First-principles data

At the r²SCAN+rVV10 level, initially clean Ge(100)-p(2×2) with buckled dimers after adsorption of 1.6 I atoms per nm² (cell area 1.28 nm²) (remark: this method missed its lab check on level shifts) shows a modification-induced vacuum level shift, measured against the potential deep inside the slab of 0.37 eV. At the rev-vdW-DF2//r²SCAN+rVV10 level, 4H-SiC(000-1), with one H on each top C atom, after adsorbing 3.1 HF per nm² (0.98 nm² cell) (remark: a rebuilt layer, which a real surface needn't reach; on the hexagonally stacked one of this polytype's two terraces; r2SCAN+rVV10 missed its lab check on level shifts) shows a modification-induced vacuum level shift, measured against the potential deep inside the slab of 0.82 eV. At the rev-vdW-DF2//r²SCAN+rVV10 level, initially bare Si(111), with adatoms and rest atoms (2×2), after adsorbing 10.4 I per nm² (1.53 nm² cell) (remark: a rebuilt layer, which a real surface needn't reach; r2SCAN+rVV10 missed its lab check on level shifts) shows a modification-induced vacuum level shift, measured against the potential deep inside the slab of 0.54 eV. At the rev-vdW-DF2//r²SCAN+rVV10 level, reconstructed NH2-bearing α-cristobalite SiO2(101) with F in place of 3.7 NH2 per nm² (cell area 1.63 nm²) (remark: the surface is metastable, as it has a lower form) shows a modification-induced vacuum level shift, measured against the potential deep inside the slab of 1.85 eV.